- cubic Al4GeS4 (space group Pa-3), neutral vacancy on the S sublattice, 24d (0.09, 0.75, 0.16), S-rich chemical potentials: DFT-r2SCAN formation energy 3.7 eV
- monoclinic Rb2NaAl6F21 (space group C2), Nd substituting for Na, in the growth limit that most favours this defect: r2SCAN with HSE06 band edges (remark: further charges may be stable; By its imaginary polar vibration the perfect crystal would distort at 0 K, and these numbers are for the undistorted form) E_f(q = +2, E_F = E_VBM) -12.18 eV, E_f(q = +1, E_F = E_VBM) -4.38 eV, E_f(q = 0, E_F = E_VBM) 5.12 eV
- orthorhombic Er2ReB6 (space group Pbam), (010) surface plane, B-terminated, with B beneath: DFT-r2SCAN WF 4.7 eV
- monoclinic Cd2ZnTe3 (space group Cc), (010) surface plane, CdZnTe2-terminated, with Te beneath, from the bulk band edges: r2SCAN+rVV10 E_vac − E_VBM 5.5 eV
- alpha-quartz SiO2, As substituting for Si neighboring a vacancy on the O sublattice: DFT-HSE06 (remark: the host may rearrange around As_Si–v_O(+2); As_Si–v_O(+2) may not be converged) association energy for Fermi level at the valence band maximum (energy cost of separating the pair) -1.67 eV
- orthorhombic Mn7C3 (space group Pnma), C–Mn exchange defect, charge: 0: DFT-r2SCAN (remark: ends as another defect, in which an exchanged atom lies far from the site that it was given) E_f (close antisite pair) 3.79 eV
- monoclinic HfO2 (space group P21/c), La on Hf's site next to W on Hf's site: DFT-r2SCAN (remark: some electrons of La_Hf–W_Hf(-4) may be the host's own; some electrons of W_Hf(-3) may be the host's own) association energy for La_Hf^{-1} + W_Hf^{-3} → (La_Hf-W_Hf)^{-4} (energy cost of separating the pair) 0.25 eV
- monoclinic Ba2Y2O5 (space group C2/m), K substituting for Ba: r2SCAN with HSE06 band edges ZPL position for electron capture by a center of charge 0 3.45 eV, Franck–Condon shift for electron capture at charge 0 0.91 eV, average phonon energy for electron capture in charge state 0 45 meV, lower bound to the Huang-Rhys S factor for electron capture at a centre in charge state 0 20.5, classical energy barrier to non-radiative electron capture by the defect in charge state 0 1.76 eV, vertical emission energy for radiative electron capture by the 0 state 2.54 eV
- rhombohedral Sc2MgO (space group R-3m), (0001) surface plane, Sc-terminated, with O beneath and, on the other side, Mg-terminated, with Sc beneath: DFT-r2SCAN averaged surface energy E_surf 1.25 J m-2, mean direction-averaged surface stress (tensile positive) 0.9 N/m
- monoclinic CuAuSe4 (space group P2_1/m), (100) surface plane, Cu-terminated, with Se beneath, from the bulk band edges: DFT-r2SCAN E_vac − E_VBM 4.6 eV
- tetragonal Ti2In5 (space group P4/mbm), neutral vacancy on the Ti sublattice, Ti-rich regime: DFT-r2SCAN formation energy 1.4 eV
- monoclinic Cu2ZnSiTe3S (space group Cm), vacancy on the Si sublattice: r2SCAN with HSE06 band edges (+2/+1) defect level above the top of the valence band 0.25 eV, (+2/+1) defect level below the bottom of the conduction band 0.86 eV
- cryolite-type Na3VF6, (10-1) surface plane, F-terminated, with F beneath: r2SCAN+U occupied surface-state energy relative to the VBM 0.48 eV, average surface stress (f_xx + f_yy)/2 (positive in tension) -0.2 N/m
- hexagonal La2O3, Ge substituting for La neighboring Y substituting for La: DFT-r2SCAN association energy for Ge_La^{+1} + Y_La^{0} → (Ge_La-Y_La)^{+1} (energy cost of separating the pair) 0.15 eV
- AlN, vacancy on the N sublattice neighboring an interstitial H atom: DFT-r2SCAN (0/-1) defect level above the top of the valence band 4.14 eV, (-1/-2) defect level above the top of the valence band 4.77 eV
- monoclinic Cu2In2TeS3 (space group C2), Mg substituting for Cu: DFT-HSE06 (+1/0) defect level above the top of the valence band 1.03 eV, (+1/0) defect level below the bottom of the conduction band 0.01 eV
- orthorhombic Ag2BiO3 (space group Pnn2), Cl substituting for O, 4c site at fractional coordinates (0.11, 0.71, 0.51), chemical potentials from the compound's predicted decomposition products: r2SCAN with HSE06 band edges (remark: further charges may be stable) defect formation enthalpy with the Fermi energy at midgap 1.51 eV
- orthorhombic InAsSe3 (space group Cmc2_1), vacancy on the As sublattice: DFT-HSE06 (+1/-3) defect level above the top of the valence band 0.59 eV, (+1/-3) defect level below the bottom of the conduction band 0.63 eV
- trigonal WSeS (space group P-3m1), interstitial H atom: DFT-HSE06 (+1/0) defect level above the top of the valence band 1.08 eV, (+1/0) defect level below the bottom of the conduction band 0.31 eV, (0/-1) defect level above the top of the valence band 1.28 eV, (0/-1) defect level below the bottom of the conduction band 0.11 eV
- hexagonal Mo9Se11 (space group P6_3/m), Mn in dilute solid solution: DFT-r2SCAN (remark: it replaces Mo) enthalpy of dissolution per solute atom at saturation 0.72 eV, solute relaxation volume 1.0 Å³ per solute atom, impurity moment μ_imp 3.3 Bohr magnetons
- monoclinic La2O2(O2) (space group C2/m), (001) surface plane, O-terminated, with La beneath, from the bulk band edges: DFT-HSE06 CBM depth below vacuum 0.8 eV
- orthorhombic YF3 (space group Pnma), interstitial Li atom: DD-RSH-CAM (remark: further charges may be stable) ZPL position for hole capture by a center of charge 0 11.69 eV, Franck-Condon shift d_FC for capture of a hole by a center of charge 0 1.62 eV, mean phonon energy E_ph for capture of a hole by the 0 charge state 52 meV, lower bound to the Huang-Rhys S factor for hole capture at a centre in charge state 0 31.4, classical hole capture barrier from the configuration coordinate diagram (initial charge 0) 15.66 eV, emission peak energy for radiative hole capture in charge state 0 10.07 eV
- monoclinic FeB4O7 (space group P2_1/m), (100) surface plane, BO-terminated, with 3 O beneath, from the bulk band edges: r2SCAN+U E_vac − E_VBM 5.5 eV
- monoclinic Ca2ZrSi4O12 (space group P2_1/m), (100) surface plane, Ca-terminated, with 4 O, 4 Si, 2 O, O, O, 4 O and Ca2Zr2 beneath, from the bulk band edges: DFT-r2SCAN E_vac − E_VBM 8.5 eV